Calculated properties

Crystal, Case, Functional, Remark, Result
bare (110)-oriented molybdenum surface, "C atom (bonded to 2 H, C and Ga, and to Mo of the surface; one of 2 alike) of intact adsorbed GaEt3, coverage 0.89 per nm²", r²SCAN ΔSCF on r²SCAN+rVV10 geometries, "its lab check passed, but had no case like this; at best metastable, as a reacted form is lower", "C 1s core-level binding energy (CLBE, Fermi-level reference, aligned to one measured peak) 283.73 eV"
CH3CH(CH3)NCH on the (111) surface of nickel, -, rev-vdW-DF2, -, adsorbate net charge from Bader charge analysis -0.40 e; adsorption-induced work function change at a coverage of one adsorbate per 0.85 nm² -1.09 eV; wavenumber of the stiffest harmonic adsorbate mode 3019 cm⁻¹
amorphous InGaZnO4 cooled from the melt at 270 K/ps, "Zn atom (with a share of the trapped electrons; neighbours O at 1.91, 2.00 and 2.36 Å; nearest metal Zn at 2.50 Å; 1.67 Å from the defect) at an O vacancy holding one H (charge -1; as H on metal; the missing O was bonded to 1 In, 1 Ga and 2 Zn; nearest metals Zn at 1.7 Å, Zn at 1.8 Å, Ga at 1.8 Å, In at 2.6 Å and Zn at 3.3 Å)", DFT (r2SCAN), "such values missed their lab check; a learned potential made the glass; it may ionize in a larger cell; metals trap two of the electrons, and in HSE06 such forms are almost never as stable as charge +1", ⁶⁷Zn quadrupolar coupling constant C_Q 32.4 MHz; EFG asymmetry parameter η 0.76
Al(N(CH3)3) dissociation to Al + N(CH3)3 (all species adsorbed on Co(0001)), -, optB88-vdW//rev-vdW-DF2, the same calculation in rev-vdW-DF2 missed its lab check, reaction barrier measured from the adsorbed reactant 0.89 eV
gaseous PFCl2⁻, "doublet, anion of: dichlorofluorophosphine", ωB97X-D3(BJ), -, phosphorus–fluorine distance 1.606 Å; central atom–ligand distance d(P–Cl) 2.355 Å; Cl–P–Cl valence angle 178 degrees; chlorine–phosphorus–fluorine angle 89 degrees
La(iPrCp)3 adsorbed on α-cristobalite SiO2(101) with 4.9 single silanols per nm², "coverage 0.61 per nm², intact", r²SCAN+rVV10, -, "E_def,surf 0.24 eV; ΔE_def of the adsorbate 0.34 eV; interaction term of the adsorption energy, with adsorbate and surface in their deformed geometries -2.08 eV; non-local van der Waals contribution to the adsorption energy -0.76 eV"
"Pt (111), bare", "reaction Hf(OtBu)4 → Hf(OtBu)3* + OtBu* (Hf(OtBu)4 = tetrakis(tert-butoxo)hafnium), 1.67 nm² cell", r²SCAN+rVV10, this method missed its lab check on barriers; its electronic state is in doubt; the saddle may be that of another motion, activation barrier from the adsorbed state 0.90 eV; energy of the transition state with respect to the separated reactants -1.89 eV
gas-phase dissociative ionization e⁻ + SiI(NMe2) → Si(NMe2) + I⁺ + 2 e⁻, -, B2GP-PLYP-D3(BJ)//ωB97X-D3(BJ), not checked against measurements, "E_th (thermochemical, 0 K) 13.28 eV"
β-Si3N4(0001) with NH2 and NH coverages of 6.0 and 6.0 nm⁻², "band of the N-H stretch of weakly hydrogen-bonded NH bonded to two Si (one mode per cell) at the reacting site before the step N-H* + SiH3(NiPr2) → N-SiH3* + HNiPr2, 1.5 nm² cell", r²SCAN+rVV10, -, mean length of the bonds involved in the stretch 1.021 Å; Cartesian force constant of the bonded pair projected onto the bond axis 38.1 eV/Å²; hydrogen-to-nitrogen distance in the hydrogen bond 2.24 Å
the aqueous cleavage of the Si-O bond of Si(OSiH3)F2-OSiH3 (a cluster model of SiO2) by NH2OH (by its O), "3 further explicit waters, etchant at 1 mol/L, associative path", ωB97M-V/C-PCM//B3LYP-D4, this method missed its lab check, "Gibbs free energy barrier at 25 °C (largest rise from the reactants or any preceding minimum, including off-path minima) 63.0 kJ mol⁻¹; log10 of the Eyring rate constant per bond (s⁻¹) at 25 °C and 1 M etchant 1.8"
"substrate-free Hf0.5Zr0.5O2 film 8 cation layers thick, cut parallel to the (112) plane of the tetragonal P42/nmc crystal", "indexed on a 3.6 × 3.6 × 5.2 Å cell, Hf and Zr in alternate planes, with 4 H2O taken up on each face per 37 Å² cell", LDA on r²SCAN+rVV10 geometries, not checked against measurements; it may have no barrier to the lower form; only metastable, E_form from bulk monoclinic P21/c and free molecular H2O at 0 K -232.7 meV per cation
gas-phase ion-pair formation e⁻ + iPrCpH → iPrCp⁺ (rearranged) + H⁻ + e⁻, parent molecule: 1-isopropylcyclopentadiene, B2GP-PLYP-D3(BJ)//ωB97X-D3(BJ), not checked against measurements, "E_th (thermochemical, 0 K) 9.86 eV"